DFT results

monoclinic thallium uranium chloride (TlUCl5) (C2/c, no. 15) by r2SCAN+U -> thallium electric field gradient (Vzz) -3.50 ×10²¹ V/m², ηQ(Tl) 0.18
orthorhombic lead magnesium neptunium oxide (Pb2MgNpO8) (Cmmm, no. 65) by DFT (r2SCAN) -> lead electric field gradient (Vzz) 21.5 ×10²¹ V/m², ηQ(Pb) 0.75, magnesium electric field gradient (Vzz) 0.79 ×10²¹ V/m², ηQ(Mg) 0.46, Mg quadrupolar coupling constant CQ (absolute value) 3.79 MHz, highest pure quadrupole resonance frequency of magnesium 1.10 MHz
orthorhombic EuAg2SiS4 (I222, no. 23) by DFT (r2SCAN) -> silicon electric field gradient (Vzz) 0.68 ×10²¹ V/m², ηQ(Si) 0.07, sulfur electric field gradient (Vzz) 9.03 ×10²¹ V/m², ηQ(S) 0.69, S quadrupolar coupling constant CQ (absolute value) 15.2 MHz, highest pure quadrupole resonance frequency of sulfur 8.16 MHz
rhombohedral LaAu9Sn2 intermetallic (R-3m, no. 166) by DFT (r2SCAN) -> lanthanum electric field gradient (Vzz) 11.0 ×10²¹ V/m², ηQ(La) 0.00, La quadrupolar coupling constant CQ (absolute value) 54.8 MHz, highest pure quadrupole resonance frequency of lanthanum 11.8 MHz, tin electric field gradient (Vzz) -3.02 ×10²¹ V/m², ηQ(Sn) 0.00
orthorhombic Tl2InAt3 (Immm, no. 71) by r2SCAN+rVV10 -> thallium electric field gradient (Vzz) 0.20 ×10²¹ V/m², ηQ(Tl) 0.76, indium electric field gradient (Vzz) -0.21 ×10²¹ V/m², ηQ(In) 0.78, In quadrupolar coupling constant CQ (absolute value) 3.90 MHz, highest pure quadrupole resonance frequency of indium 0.618 MHz
tetragonal Ba2MgZn3Sn4 intermetallic (P-4m2, no. 115) by DFT (r2SCAN) -> barium electric field gradient (Vzz) 4.16 ×10²¹ V/m², ηQ(Ba) 0.28, Ba quadrupolar coupling constant CQ (absolute value) 23.7 MHz, highest pure quadrupole resonance frequency of barium 12.0 MHz, magnesium electric field gradient (Vzz) -0.86 ×10²¹ V/m², ηQ(Mg) 0.00
Zr2Ru5GaSi2 (P4/mbm) by DFT (r2SCAN) -> zirconium electric field gradient (Vzz) -5.44 ×10²¹ V/m², ηQ(Zr) 0.34, Zr quadrupolar coupling constant CQ (absolute value) 23.1 MHz, highest pure quadrupole resonance frequency of zirconium 6.79 MHz, gallium electric field gradient (Vzz) 3.73 ×10²¹ V/m², ηQ(Ga) 0.00
LaWN3 (Amm2) by DFT (r2SCAN) -> tungsten electric field gradient (Vzz) 28.0 ×10²¹ V/m², ηQ(W) 0.00